Calculated properties

formula	space group	case	functional	remark	highest zone-center phonon [cm-1]
MgCd2HgSe4	I-42m	-1.2% biaxial strain in the (001) plane	PET-MAD-S 1.6 (machine-learned potential)	without LO-TO splitting	288
Na2HgBr3Cl	Cm	-	PBEsol	without LO-TO splitting	250